hexagonal ordered Cd0.5Zn0.5Se [P63mc], with the lattice vectors of HgZnSe2 / PET-MAD-S 1.6 (machine-learned potential) (remark: without LO-TO splitting) / ω_max(Γ): 229 1/cm
trigonal In4TeSeS2 [P3m1] / PBE+D3(BJ) (remark: without LO-TO splitting) / ω_max(Γ): 259 1/cm
monoclinic AlIn3Sb2As2 [Pm] / PET-OMAD-S (machine-learned potential) (remark: without LO-TO splitting) / ω_max(Γ): 326 1/cm
hexagonal magnesium selenide [P63mc] / GGA-PBE (remark: without LO-TO splitting) / ω_max(Γ): 313 1/cm